## a shorted capacitor of wurtzite AlN (0001) between V(110) electrodes, 8 cation planes thick, bcc V strained to fit the film, abrupt single-domain model, at the interface that the polarization points toward
r²SCAN+rVV10 results
remark: not checked against measurements
interface distance d from the film's terminal cations to the electrode's first atomic layer: 2.56 angstrom
electrode rumpling (first atomic layer): 0.34 angstrom
Bader charge per unit area of the electrode half nearer the interface: -0.82 e/nm²
avg. Bader charge, outermost film N: -2.41 e
maximum height of the film's N atoms above its outermost cation plane: -0.63 angstrom